Simulation summary

Q: What does an independent-particle absorption spectrum (r2SCAN, shifted to HSE06's gap) give for Ga<sub>2</sub>Ca<sub>5</sub>As<sub>6</sub> (space group Pbam)?
A: The calculated absorption onset relative to the band gap is 0.62 eV, the birefringence at a wavelength of 589 nm is 0.189 and the n(589 nm) is 3.62.

Q: What does r2SCAN meta-GGA give for Heusler SnMnRh<sub>2</sub> (3 3 1) (space group Fm-3m)?
A: The surface energy is 1.7 J m⁻².

Task: estimate the r2SCAN meta-GGA result for MnV2O5 (space group Cmcm).
Answer: r2SCAN BTE mean free path Λ<sub>50</sub> at 50% thermal conductivity accumulation at 300 K 64.2 nm and four-phonon scattering rate of heat-carrying phonons normalized to their total rate at 300 K (Boltzmann equation, r2SCAN functional) 5.8 %

Task: estimate the r2SCAN with the gap of HSE06, with independent particles result for SnSrRb<sub>2</sub>Te<sub>4</sub> (space group I-42m).
Answer: max. principal optical refractive index extrapolated to zero photon energy 2.46 and single-oscillator energy E<sub>0</sub> 4.6 eV

Task: estimate the r2SCAN meta-GGA result for Cr<sub>3</sub>Mg<sub>2</sub>YS<sub>8</sub> (space group R-3m).
Answer: volume per atom 20 Å^3/atom

Task: estimate the HSE06 hybrid DFT result for GdTbP<sub>2</sub>O<sub>8</sub> (space group I-4m2) (remark: 4f levels left out).
Answer: calculated smallest direct band-gap energy E<sub>g</sub>,dir 7.82 eV

Task: estimate the r2SCAN meta-GGA result for AuYO<sub>2</sub> (21-30) (space group P6<sub>3</sub>/mmc).
Answer: surface energy 1.0 J m⁻²

Task: estimate the r2SCANh result for HgSO4 (space group Pmn21).
Answer: formation enthalpy -1.1 eV atom⁻¹
Experimentally, it has a formation enthalpy of -704 kJ/mol (orthorhombic).